DFT-HSE06 gives a Mg–N defect pair (MgHf–NO) in hafnia (HfO₂) (Pca2₁) (charge +2, spin 1/2, on the O site with 3 Hf at a mean 2.10 Å, about C1 symmetry, nucleus: O with 4 Hf at 2.10 to 2.34 Å, 3.63 Å from the atom with the most spin) (remark: the electron may be partly the host's own) an a_iso(¹⁷O) of -2.83 MHz, a ¹⁷O dipolar hyperfine coupling T (A∥ = a_iso + 2T) of -1.39 MHz, a ¹⁷O nuclear quadrupole coupling e²Qq/h of 0.97 MHz, a ηQ of 0.71, a Voronoi spin population of the atom of 0.008 electrons and an atomic p spin population ρp (PAW sphere) of 0.006 electrons.
DD-PBE0 on HSE06 geometries gives Y on Al's site next to interstitial O in alpha-Al2O3 (R-3c) (charge +2, spin 1, about C1 symmetry, nucleus: O with 4 Al at 1.87 to 1.99 Å, 2.48 Å from the atom with the most spin) an a_iso(¹⁷O) of -5.06 MHz, a ¹⁷O dipolar hyperfine coupling T (A∥ = a_iso + 2T) of -4.98 MHz, a ¹⁷O nuclear quadrupole coupling e²Qq/h of 1.80 MHz and a Voronoi spin population of the atom of 0.053 electrons.
DFT-HSE06 gives Pt on the Zr site (PtZr) in monoclinic zirconium dioxide (P2₁/c) (charge -3, spin 1/2, about C1 symmetry, nucleus: O with 3 Zr at 2.10 to 2.19 Å and 1 Pt at 2.33 Å, 2.33 Å from the atom with the most spin) (remark: this charge is never the stable one) an a_iso(¹⁷O) of -86.5 MHz, a ¹⁷O dipolar hyperfine coupling T (A∥ = a_iso + 2T) of -23.7 MHz, a ¹⁷O nuclear quadrupole coupling e²Qq/h of -1.64 MHz, a ηQ of 0.82, a Voronoi spin population of the atom of 0.148 electrons and a l = 0 projected spin population in the atom's PAW sphere of 0.010 electrons.
PBEsol on HSE06 geometries gives a Ga–La defect pair (GaHf–LaZr) in ordered Hf₀.₅Zr₀.₅O₂ (Pc) (polar orthorhombic phase, Hf and Zr in alternate (001) planes, charge -1, spin 1/2, about C1 symmetry, nucleus: O with 2 Zr at 2.05 to 2.16 Å and 1 Hf at 2.13 Å, 2.68 Å from the atom with the most spin) (remark: this charge is never the stable one) an a_iso(¹⁷O) of -1.43 MHz, a ¹⁷O dipolar hyperfine coupling T (A∥ = a_iso + 2T) of -4.18 MHz, a ¹⁷O nuclear quadrupole coupling e²Qq/h of 1.28 MHz and a Voronoi spin population of the atom of 0.025 electrons.
DFT-HSE06 gives a F–Zr defect pair (FO–ZrSi) in low quartz (silicon dioxide) (charge 0, spin 1/2, about C1 symmetry, nucleus: O with 2 Si at 1.62 Å, 3.32 Å from the atom with the most spin) (remark: this charge is never the stable one) an a_iso(¹⁷O) of -10.1 MHz, a ¹⁷O dipolar hyperfine coupling T (A∥ = a_iso + 2T) of -1.07 MHz, a ¹⁷O nuclear quadrupole coupling e²Qq/h of -5.31 MHz, a ηQ of 0.33, a Voronoi spin population of the atom of 0.025 electrons and a l = 0 projected spin population in the atom's PAW sphere of 0.001 electrons.
DD-PBE0 on HSE06 geometries predicts that a N–N defect pair (NO–NO) in magnesia (MgO) (charge -1, spin 1/2, about D2h symmetry, nucleus: O with 6 Mg at 2.07 to 2.11 Å, 3.02 Å from the atom with the most spin, mean of 4 alike) has an a_iso(¹⁷O) of 1.14 MHz, a ¹⁷O dipolar hyperfine coupling T (A∥ = a_iso + 2T) of -0.09 MHz, a ¹⁷O nuclear quadrupole coupling e²Qq/h of 0.41 MHz and a Voronoi spin population of the atom of -0.001 electrons.
DFT-HSE06 gives a Li–vacancy defect pair (LiGa–VO) in beta-gallium(III) oxide (C2/m) (charge +1, spin 1/2, on the Ga site with 4 O at a mean 1.84 Å and the O site with 3 Ga at a mean 1.91 Å, about C1 symmetry, nucleus: O with 3 Ga at 1.86 to 2.01 Å, 2.53 Å from the atom with the most spin) an a_iso(¹⁷O) of -31.3 MHz, a ¹⁷O dipolar hyperfine coupling T (A∥ = a_iso + 2T) of -22.8 MHz, a ¹⁷O nuclear quadrupole coupling e²Qq/h of 3.22 MHz, a ηQ of 0.11, a Voronoi spin population of the atom of 0.129 electrons and a l = 0 projected spin population in the atom's PAW sphere of 0.005 electrons.
DD-PBE0 on HSE06 geometries predicts that a N–N defect pair (NO–NO) in cubic yttria (charge +3, spin 1/2, about C1 symmetry, nucleus: O with 4 Y at 2.28 to 2.31 Å, 3.66 Å from the atom with the most spin) has an a_iso(¹⁷O) of -3.86 MHz, a ¹⁷O dipolar hyperfine coupling T (A∥ = a_iso + 2T) of -2.42 MHz, a ¹⁷O nuclear quadrupole coupling e²Qq/h of 0.91 MHz and a Voronoi spin population of the atom of 0.014 electrons.
DFT-HSE06 predicts that Mn on Hf's site in HfSiO4 (I41/amd) (charge +1, spin 2, about Cs symmetry, nucleus: O with 1 Si at 1.66 Å and 1 Hf at 2.16 Å, 2.92 Å from the atom with the most spin) (remark: the ground state is unsure) has an a_iso(¹⁷O) of -12.5 MHz, a ¹⁷O dipolar hyperfine coupling T (A∥ = a_iso + 2T) of -28.8 MHz, a ¹⁷O nuclear quadrupole coupling e²Qq/h of -12.6 MHz, a ηQ of 0.68, a Voronoi spin population of the atom of 0.734 electrons and a l = 0 projected spin population in the atom's PAW sphere of 0.012 electrons.